Cr at the vanadium position (site 2 of 2) in Mo8 V3 (space group C2/m, No. 12) (1/9 substitution) was studied in DFT (PBEsol), where its DOS near E_F (about ±0.4 eV) equals 0.578 states/eV per atom.

A neutral H interstitial defect in Cr1 N4 Ti3 (space group Pmmm, No. 47) (calculated in a cell of 32 atoms) was studied in PBEsol+DMFT, where its highest long-lived on-site d-electron moment in the paramagnetic (PM) phase equals 2.279 μ_B and its max. instantaneous d moment equals 2.658 μ_B.

Within PBEsol+DMFT, the (001) surface of Mn2Pd6Ag (space group C2/m) (7.8 Å film) (remark: not the ground state) is found to have a highest long-lived on-site d-electron moment in the paramagnetic (PM) phase of 4.180 μ_B and a max. instantaneous d moment of 4.247 μ_B.

Within HSE06 hybrid DFT, W substituting for Mo (site 1 of 4) in TaMo3 (space group P4/mmm) (1 in 24) is found to have a DOS near E_F (about ±0.4 eV) of 0.402 states/eV per atom.

the Sc1 Sn1 Sr1 (1 0 0) surface (space group P4/nmm, No. 129) (slab thickness = 4.8 Å) was studied in WC, where its work function equals 2.61 eV.

the Ir8 Mg1 (1 0 0) surface (space group I4/mmm, No. 139) (slab thickness = 8.2 Å) was studied in r2SCAN+D3(BJ), where its DOS near E_F (about ±0.2 eV) equals 1.169 states/eV per atom.

Ti2NbAl5 (space group I4/mmm) was studied in PET-OMat-S (machine-learned potential), where its elastic stiffness c44 equals 98.60 GPa, its Voigt-Reuss-Hill Poisson ratio ν_VRH equals 0.251, its longitudinal acoustic velocity (polycrystalline average) equals 7.134 km/s, its polycrystalline transverse sound velocity equals 4.112 km/s and its elastic Debye temperature θ_D equals 538.3 K.

Within r2SCAN meta-GGA, Pb6 Se5 Te1 (space group C2/m, No. 12) is found to have a unit cell dimension a of 7.641 angstrom, a b lattice parameter of 13.25 angstrom and a unit-cell parameter c of 7.643 angstrom.

Within HSE12, Be6NiO8 (space group Fm-3m) is found to have a bulk modulus K of 235 GPa.

Within HSE06 hybrid DFT, a (100) film of K2NaScF6 (about 12 Å thick) is found to have a CBM depth below vacuum of 1.33 eV.

Mg at the Ta position in A15 Ta₃Sn (1/24 substitution) was studied in DFT (PBEsol), where its DOS near E_F (about ±0.4 eV) equals 0.848 states/eV per atom.

Within r2SCAN meta-GGA, the Au5 Ta1 (0 1 0) surface (space group Amm2, No. 38) (slab thickness = 8.4 Å) (remark: doubtful: the cells may differ in a second way, such as a distortion that only some of them made, so their differences needn't come from the stated change) is found to have a DOS near E_F (about ±0.2 eV) of 0.469 states/eV per atom.